DFT results

We ran r2SCAN+U with HSE06's shift on amorphous silicon lanthanum oxide (La/(Si+La) = 0.17) (remark: a learned potential made the glass) and found that its computed Tauc bandgap Eg is 6.695 eV and its refractive index at 633 nm is 1.578.